DFT results

Ac3O3(BO3) [Cmc21] was studied in r²SCAN, where its B_0 equals 97 GPa.

Within r²SCAN, Ti10O19 [P-1] is found to have a B_0 of 212 GPa.

the aluminum rhodium oxide Al3RhO6 [Pc] was studied in r²SCAN, where its B_0 equals 251 GPa.

AuGeAsTe [R3m] was studied in r²SCAN+rVV10, where its B_0 equals 62 GPa.

the titanium vanadium nitride TiV2N3 [C2/m] was studied in r²SCAN, where its B_0 equals 272 GPa.

Nb2CBi2 [P-3m1] was studied in r²SCAN, where its B_0 equals 38 GPa.

Within r²SCAN+rVV10, NbReO6 [P21] is found to have a B_0 of 75 GPa.

the molybdenum boride Mo3B4 [Immm] was studied in r²SCAN, where its B_0 equals 322 GPa.